Q: What does PBEsol give for the band of the O-H stretch of weakly hydrogen-bonded OH bonded to Hf and Si (one mode per cell) at the reacting site after the step Al-O-H* + HfCl4 → Al-O-HfCl3* + HCl (earlier: AlMe3 monomer binds at O-H and loses Me as CH4, then H2O replaces the grafted group's Me with OH, releasing CH4 (twice)) on Q³ α-cristobalite SiO₂(101) surface (4.9 SiOH nm⁻²) (1.6 nm² surface cell) (remark: not checked against measurements; the product may have lower forms; rough, from few k-points)?
A: The per-cell infrared absorption intensity summed over x and y in the surface plane is 820 km/mol.